Calculated properties

Hf3ZrN2 in C2/m, F substituting for N (next to 4 Hf and 2 Zr), 1 in 12 by SOGGA (remark: doubtful: it includes the strain energy of another functional's geometry) → substitutional energy 0.8 eV
ordered W0.5Mo0.5S1.5Se0.5 in Pm, 2D sheet, layer count 2 by DFT (LDA) (remark: doubtful) → ionization energy 5.8 eV
In2OSc6 in Fm-3m by hybrid DFT (HSE06) → mean density of states in a window of roughly ±0.2 eV centred on E_F 0.866 states/eV per atom
Cu2PtZn3 in P-3m1, Hg at the Zn position (HgZn) (next to 7 Cu, 1 Pt and 6 Zn), 1-in-18 replacement by MS0 (remark: doubtful: it includes the strain energy of another functional's geometry) → substitutional energy 0.7 eV
γ-GaSe, Re at the Ga position (ReGa) (site 2 of 2), 12.5% Re doping by PBEsol+SOC (remark: doubtful) → calculated HOMO-LUMO energy gap ΔE_HL 0.086 eV
HfTi3C3N in R3m, Bi substituting for Hf, 1 in 4 by DFT-PBEsol → mean density of states in a window of roughly ±0.4 eV centred on E_F 0.186 states/eV per atom
TaMoSi in Pnma, (001) surface, 8.0 Å film by DFT (r2SCAN) → nearest-neighbor distance averaged over all atoms 2.529 angstrom, slab thickness d between the centres of the outermost atoms 6.423 angstrom, minimum interatomic distance 2.459 angstrom
(010)-oriented O4WZn surface in P21/c, 4.7 Å slab by HISS → electron affinity χ 3.6 eV
(001)-oriented Au8Hf2Zn surface in Immm, 6.3 Å slab by DFT-PBEsol (remark: doubtful) → electron work function 4.5 eV
B2Ga3P5 in R3m, neutral B vacancy (VB) (site 2 of 2), 30-atom supercell, referenced to the pure elements by PET-MAD-S 1.6 (machine-learned potential) → formation energy E_f 1.9 eV
STeW in P-6m2, neutral H interstitial defect (H_i), 24 atoms/cell by DFT (LDA) (remark: doubtful) → net spin magnetisation per cell 0.011 μ_B, largest local magnetic moment (spin contribution) 0.002 μ_B
K4H3F in I4/mmm, neutral K vacancy (next to 2 F and 4 H), 32-atom cell by DFT (r2SCAN) (remark: doubtful) → net spin magnetisation per cell 0.999 μ_B
D024 TiPt3 in P63/mmc, Ir substituting for Pt (site 2 of 2), 1 in 24 by DFT-PBEsol → lattice constant a 5.515 angstrom, lattice constant c 8.980 angstrom, mean dopant–neighbour distance over the 12 closest atoms 2.741 angstrom, relative change in volume per atom -0.253 %
(100)-oriented ordered Rb0.5K0.5BiO2 surface in C2, 16.3 Å slab by DFT-PBEsol → electron affinity χ 3.3 eV
ordered Zn0.125Hg0.875Se0.25Te0.5S0.25 in P1 by SevenNet-l3i5+D3(BJ) (machine-learned potential) → E_mix (ref. Zn4SeTe2S and Hg4SeTe2S, both Cm) -2.668 meV/atom
InAl6P7 in I-4m2, neutral P vacancy (site 3 of 4), 28-atom cell by DFT-PBEsol → calculated maximum gap around the Fermi energy 0.809 eV, calculated HOMO-LUMO energy gap ΔE_HL 0.000 eV
HfPtSr in P4/nmm by r2SCAN+SOC (remark: doubtful: it includes the strain energy of another functional's geometry) → formation energy from the elements -0.8 eV/atom
BSe in R3m, sheet, 2 layers by DFT (r2SCAN) → electron affinity χ 3.0 eV
Au2La3 in Fmmm by DFT-PBEsol → mean density of states in a window of roughly ±0.4 eV centred on E_F 1.013 states/eV per atom, G_VRH 20.75 GPa, Young's modulus (Voigt–Reuss–Hill average) 54.82 GPa, Poisson's ratio (Hill) 0.321, longitudinal sound speed in the polycrystalline material 2.799 km s⁻¹, polycrystalline shear wave velocity 1.438 km s⁻¹
(0001)-oriented Po surface in R-3m, 12.6 Å slab by SG4 (remark: doubtful) → mean density of states in a window of roughly ±0.2 eV centred on E_F 0.794 states/eV per atom
(010)-oriented GdO2 surface in C2/m, 3.9 Å slab by hybrid DFT (HSE06) → ionization energy 5.6 eV
VW8Mo4 in R-3m, (10-11) surface, 3.8 Å film by GAM → electron work function 4.0 eV
Co4PdNi in P3m1, (11-20) surface, 7.6 Å film by SOGGA (remark: doubtful: it includes the strain energy of another functional's geometry) → surface energy γ 2.6 J/m²
SrCuIn3 in I4mm, (100) surface, 9.0 Å film by DFT-PBEsol → surface energy γ 0.8 J/m²
Bi3Se4 in R-3m, Ca at the Bi position (CaBi) (site 2 of 2), 1-in-12 replacement by r2SCAN+D3(BJ)-ATM → substitutional energy -4.1 eV
Cl6KNa2Sb in R3, neutral Cl vacancy (VCl) (4-fold site), 30 atoms/cell by DFT-PBEsol → net spin magnetisation per cell 1 μ_B, largest local magnetic moment (spin contribution) 0.368 μ_B
RhSi2V5 in P-4m2, Ru at the Rh position (Ru_Rh), 1-in-4 replacement by DFT (r2SCAN) → lattice constant a 4.644 angstrom, lattice constant c 4.723 angstrom, mean dopant–neighbour distance over the 14 closest atoms 2.714 angstrom, relative change in volume per atom -0.115 %
Ir3RhAl4 in I4/mmm by DFT (r2SCAN) → mean atomic volume 13 Å3/atom
(11-20)-oriented CsSbSn surface in P63mc, 4.5 Å slab by hybrid DFT (HSE06) → ionization energy 3.2 eV
AgSc4Zr in P4/mmm by DFT-PBEsol → elastic stiffness coefficient c33 99.69 GPa, elastic stiffness coefficient c44 49.47 GPa, Poisson's ratio (Hill) 0.291, longitudinal sound speed in the polycrystalline material 4.878 km s⁻¹, polycrystalline shear wave velocity 2.649 km s⁻¹, Debye temperature from elastic wave velocities 314.1 K
Mg3Pd, thin film exposing the (11-20) face, around 12 Å in thickness by DFT-PBEsol → lattice constant a 7.993 angstrom, b-axis length 8.327 angstrom, nearest-neighbor distance averaged over all atoms 2.655 angstrom, geometric thickness (center to center of the outermost atoms) 9.484 angstrom
AlSr, thin film exposing the (11-20) face, thickness of about 9 Å, with substitution of the outermost Al by Sn by DFT-PBEsol → mean density of states in a window of roughly ±0.2 eV centred on E_F 0.573 states/eV per atom